Formula & Space group & System & Method & Remark & Result \\
\hline
amorphous oxide with a metal composition of In:Ga:Zn = 3:1:2 & - & Zn atom (neighbours O at 2.00, 2.06, 2.08, 2.15 and 2.15 Å; nearest metal Zn at 3.04 Å; 2.56 Å from the defect) at interstitial H (charge +1; as a hydroxyl; nearest metals In at 2.4 Å, In at 2.4 Å, Ga at 2.4 Å, Zn at 2.6 Å and Zn at 3.2 Å) & r2SCAN ΔSCF & not checked against measurements; a learned potential made the glass; without the cell's charged background, about 0.2 eV higher per unit of positive charge & Zn 2p chemical shift in binding energy, referenced to the average of all Zn sites in the defect-free film 0.21 eV \\
amorphous Ga-Zn-O with Ga:Zn = 1:2 & - & Zn atom (neighbours O at 1.93, 1.94 and 2.00 Å; H at 1.69 Å; nearest metal Ga at 2.90 Å; 1.69 Å from the defect) at interstitial H (charge -1; as H on metal; nearest metals Zn at 1.7 Å, Ga at 1.8 Å, Ga at 2.7 Å, Zn at 2.8 Å and Zn at 3.0 Å) & r2SCAN ΔSCF & not checked against measurements; a learned potential made the glass; usually not the lowest form at this charge; includes a lasting rearrangement of the glass; without the cell's charged background, about 0.2 eV higher per unit of positive charge & Zn 2p chemical shift in binding energy, referenced to the average of all Zn sites in the defect-free film 0.00 eV \\
amorphous In-Zn oxide (In:Zn = 1:3) & - & Zn atom (neighbours O at 1.89, 1.93, 1.96 and 2.06 Å; nearest metal Zn at 2.68 Å; 2.51 Å from the defect) at interstitial H (charge +1; as a hydroxyl; nearest metals Zn at 2.3 Å, Zn at 2.5 Å, Zn at 2.5 Å, Zn at 2.5 Å and In at 2.6 Å) & r2SCAN ΔSCF & not checked against measurements; a learned potential made the glass; without the cell's charged background, about 0.2 eV higher per unit of positive charge & Zn 2p chemical shift in binding energy, referenced to the average of all Zn sites in the defect-free film 0.30 eV \\
amorphous InGaZnO4 capped with amorphous Al2O3 & - & Zn atom (bonded to 3 O at 1.85 to 1.99 Å; 3.9 Å from the defect's centre; 0.4 Å into the amorphous InGaZnO4 from the interface) at N on O's site with added H (charge +6; 3.7 Å into the amorphous InGaZnO4 from the interface) in a stack & PBEsol ΔSCF on HSE06 geometries & atoms' shifts narrowly missed their lab check; one small model of the interface; includes a wider rearrangement of the stack; an unsure alignment; atoms move off their sites & Zn 2p BE shift vs. the same atom without the defect 2.09 eV; contribution of initial-state effects to the zinc 2p XPS shift compared with the same atom without the defect 2.20 eV; final-state component of the Zn 2p CLS vs. the same atom in the defect-free cell -0.11 eV \\
amorphous Ga-Zn-O with Ga:Zn = 5:1 & - & random atom, defectless & r2SCAN ΔSCF & not checked against measurements; a learned potential made the glass & Zn 2p BE shift vs. the defect-free film's Zn mean (average of the 3 sites with 5 O as bonded neighbors) -0.14 eV \\
zinc-blende SZn & F-43m & P at the S position, charge -1, atom: Zn with 1 P at 2.26 Å and 3 S at 2.37 to 2.38 Å, 2.3 Å from the defect & HSE06 ΔSCF on r2SCAN geometries & such values missed their lab check, which had only other elements & Zn 2p binding energy shift with respect to the pristine bulk -0.94 eV \\
amorphous In3GaZn2O8 capped with amorphous HfO2 & - & Zn atom (bonded to 3 O at 1.81 to 1.94 Å; 2.4 Å from the defect's centre; 1.7 Å into the amorphous In3GaZn2O8 from the interface) at an O vacancy (charge +2; 0.1 Å into the amorphous HfO2 from the interface) in a stack & r2SCAN ΔSCF on HSE06 geometries & atoms' shifts narrowly missed their lab check; one small model of the interface; includes a wider rearrangement of the stack; atoms move off their sites & ΔBE(Zn 2p) vs. the interior mean of defect-free amorphous In3GaZn2O8 1.03 eV \\
amorphous Ga-Zn-O with Ga:Zn = 1:5 & - & Zn atom (with a share of the trapped electrons; neighbours O at 1.94, 2.05 and 2.06 Å; nearest metal Zn at 2.52 Å; 2.62 Å from the defect) at interstitial H (charge -1; as a hydroxyl; nearest metals Ga at 2.2 Å, Ga at 2.5 Å, Zn at 2.6 Å, Zn at 2.6 Å and Zn at 2.9 Å) & LAK ΔSCF on r2SCAN geometries & not checked against measurements; a learned potential made the glass; it may ionize in a larger cell; metals trap two of the electrons, and in HSE06 such forms are almost never as stable as charge +1; without the cell's charged background, about 0.2 eV higher per unit of positive charge & Zn 2p chemical shift in binding energy, referenced to the average of all Zn sites in the defect-free film -0.18 eV \\
amorphous oxide with a metal composition of In:Ga:Zn = 1:3:6 & - & Zn atom (with a share of the trapped electrons; neighbours O at 1.97, 2.06 and 2.17 Å; nearest metal Zn at 2.51 Å; 3.75 Å from the defect) at interstitial H (charge -1; as a hydroxyl; nearest metals Zn at 2.3 Å, Zn at 2.3 Å, Zn at 2.6 Å, Zn at 2.7 Å and In at 2.8 Å) & LAK ΔSCF on r2SCAN geometries & not checked against measurements; a learned potential made the glass; metals trap two of the electrons, and in HSE06 such forms are almost never as stable as charge +1; without the cell's charged background, about 0.2 eV higher per unit of positive charge & Zn 2p chemical shift in binding energy, referenced to the average of all Zn sites in the defect-free film 0.30 eV \\
amorphous Ga-Zn-O with Ga:Zn = 1:1 & - & Zn atom (neighbours O at 1.95, 1.99, 2.00 and 2.24 Å; nearest metal Zn at 2.76 Å; 3.96 Å from the defect) at an O vacancy (charge +2; the missing O was bonded to 2 Ga and 2 Zn; nearest metals Ga at 1.9 Å, Zn at 2.2 Å, Zn at 2.3 Å, Ga at 3.3 Å and Zn at 3.6 Å) & r2SCAN ΔSCF & not checked against measurements; a learned potential made the glass; includes a lasting rearrangement of the glass; without the cell's charged background, about 0.2 eV higher per unit of positive charge & Zn 2p chemical shift in binding energy, referenced to the average of all Zn sites in the defect-free film 0.83 eV \\
amorphous In-Zn-O with In:Zn = 1:2 & - & Zn atom (neighbours O at 1.86, 1.88 and 1.93 Å; nearest metal Zn at 2.86 Å; 2.34 Å from the defect) at an O vacancy (charge +2; the missing O was bonded to 2 In and 2 Zn; nearest metals Zn at 2.1 Å, Zn at 2.3 Å, In at 2.4 Å, In at 2.4 Å and Zn at 2.8 Å) & LAK ΔSCF on r2SCAN geometries & not checked against measurements; a learned potential made the glass; includes a lasting rearrangement of the glass; without the cell's charged background, about 0.2 eV higher per unit of positive charge & Zn 2p chemical shift in binding energy, referenced to the average of all Zn sites in the defect-free film 0.82 eV \\
amorphous In-Zn-O with In:Zn = 1:5 & - & Zn atom (with a share of the trapped electrons; neighbours O at 1.96, 1.98 and 1.99 Å; nearest metal Zn at 2.34 Å; 4.86 Å from the defect) at interstitial H (charge -1; as a hydroxyl; nearest metals Zn at 2.3 Å, Zn at 2.3 Å, Zn at 2.6 Å, In at 2.6 Å and In at 2.6 Å) & r2SCAN ΔSCF & not checked against measurements; a learned potential made the glass; metals trap two of the electrons, and in HSE06 such forms are almost never as stable as charge +1; without the cell's charged background, about 0.2 eV higher per unit of positive charge & Zn 2p chemical shift in binding energy, referenced to the average of all Zn sites in the defect-free film -0.05 eV \\